optB88-vdW//r2SCAN+rVV10 run on clean (0001) facet of Ru, reaction Ru(chd)(CO)3 → Ru(chd)(CO)2* + CO* (Ru(chd)(CO)3 = tricarbonyl(1,3-cyclohexadiene)ruthenium) at a full inhibitor layer of butanethiol (bound by BuSH → C4H9S* + ½ H2; 5.7 per nm²), lateral cell area: 1.57 nm² (remark: not checked against measurements; from a constrained structure, not a true saddle; the inhibitors move aside, over an unknown barrier; the top may be a constrained point on the way into the layer) finished: transition-state energy (relative to the separated reactants) = 3.04 eV, shift of the transition-state energy by the inhibitor (inhibited less uninhibited surface, each at its best site) = 6.27 eV
ωB97X-D3(BJ) run on gaseous MoHF3, name: trifluorohydridomolybdenum finished: zero-point energy = 0.353 eV, lowest harmonic wavenumber = 167 cm-1, highest harmonic wavenumber = 2068 cm-1
DFT (PBEsol) run on H-passivated Si(111) surface with one H bonded to each top-layer Si, band of the symmetric Hf-Cl stretch of Cl bonded to Hf (one mode per cell) at the reacting site after the step Si-H* + HfCl4 → Si-HfCl3* + HCl, lateral cell size 1.2 nm² (remark: the product may have lower forms) finished: mean length of the stretching bonds = 2.292 Å
rev-vdW-DF2//r2SCAN+rVV10 run on bare W(110), reaction PhSH → SPh* + H* (by S-H scission; PhSH = benzenethiol), 1.13 nm² cell (remark: not checked against measurements) finished: reaction energy (from the separated reactants to the adsorbed products) = -5.20 eV
transition-state theory on HSE06-D3(BJ)//r2SCAN+rVV10 run on amorphous MoO₃, OH coverage 4.1 nm⁻² (native MoOx model), reaction Ru(tmm)(CO)3 → Ru(tmm)(CO)2* + CO (Ru(tmm)(CO)3 = tricarbonyl(trimethylenemethane)ruthenium) at a full inhibitor layer of acetic acid (bound by AcOH + OH* → C2H3O2* + H2O; 4.1 per nm²), 1.46 nm² surface unit cell, gas-phase pressure of 10 Pa (remark: not checked against measurements; a structure isn't fully relaxed; from a constrained structure, not a true saddle; one patch of a glass that a learned potential made; the reference layer relaxed to a lower form; with estimated vibrations) finished: Arrhenius activation energy of the reaction from the adsorbed state (250 °C) = 1.67 eV, log10 of the rate constant of the reaction from the adsorbed state in s⁻¹ (250 °C) = -2.6, log10 of the reverse rate constant in s⁻¹ (250 °C) = 8.2
hybrid DFT (HSE06) run on monoclinic ZrO2 [P21/c], Ge on Zr's site, charge -1, spin 1/2, about C1 symmetry, nucleus: Zr with 7 O at 2.04 to 2.28 Å, 3.65 Å from the atom with the most spin (remark: this charge is never the stable one; the isotropic part lacks core polarization) finished: axial ⁹¹Zr hyperfine coupling b (A∥ = a + 2b) = -1.43 MHz
PBEsol + Landauer transport run on (112̄3)[11̄00] symmetric tilt GB in hcp Os (remark: the same calculation in r2SCAN missed its lab check) finished: specific resistance = 0.768 fΩ m², mean electron reflection probability = 52.7 %, Landauer conductance per area = 0.6858 ×10¹⁵ S/m²
RPBE on r2SCAN geometries run on Al₂Cu [I4/mcm], Mg diffusion by exchange with a vacancy, Al-site substitutional–vacancy pair, vacancy also on the Al site (remark: not checked against measurements) finished: solute-vacancy binding energy (positive if they attract) = 0.54 eV
HSE06 ΔSCF on r2SCAN+rVV10 geometries run on (101) surface of α-cristobalite SiO₂ with a single-silanol density of 4.9 nm⁻², surface O atom (bonded to Si, and to Ta of the adsorbate; 0.3 Å below the adsorbate-free surface's top heavy atom) beside the adsorbed product of the step O-TaCl4* + H2O → O-TaCl3(OH)* + HCl (earlier: TaCl5 binds at O-H and loses Cl as HCl), coverage = 0.61/nm2 (remark: its lab check passed, but had no case like this; the product may have lower forms) finished: core-level O 1s binding energy (from the vacuum level of the adsorbate-free surface, calibrated to one measured line) = 537.70 eV, core-level O 1s binding-energy shift (relative to the substrate's own line) = -0.25 eV
DLPNO-CCSD(T)/CBS//B3LYP-D4 plus ωB97M-V/SMD solvation run on Si–Sn bond cleavage in SiH₃-SnH₃ (a cluster model of SiGeSn) by OH⁻ in aqueous solution, associative pathway, 3 additional explicit waters, etchant concentration 1 mol/L (remark: this method missed its lab check) finished: Gibbs energy barrier at 25 °C (largest rise from the reactants or any minimum reached first) = 57.9 kJ/mol, log10 of the Eyring rate per bond in s⁻¹ (25 °C, 1 mol/L of etchant) = 2.7
DD-PBE0 run on V_O defect in amorphous In-Ga oxide, In/Ga = 1/1, sample mean (remark: a learned potential made the glass; not checked against measurements) finished: long-range migration barrier from the deepest site (charge +2) = 1.47 eV
hybrid DFT (HSE06) run on sapphire (Al₂O₃), P(Al) defect, charge -3, spin 1/2, about C1 symmetry, nucleus: O with 3 Al at 1.78 to 1.92 Å and 1 P at 1.94 Å, 1.94 Å from the atom with the most spin (remark: this charge is never the stable one) finished: net p spin on the atom (in its PAW sphere) = 0.032 electrons